First-principles data

| Crystal | Symmetry | Theory | Remark | Enthalpy of formation [eV atom⁻¹] |
|---|---|---|---|---|
| InLiAsCl | R3m | PBEsol | - | -0.85 |
| NiCoSi$_{2}$As$_{2}$ | R3m | PET-OMat-S (machine-learned potential) | doubtful: it relaxed to a cell whose proportions differ from the given one's by over 8% | -0.17 |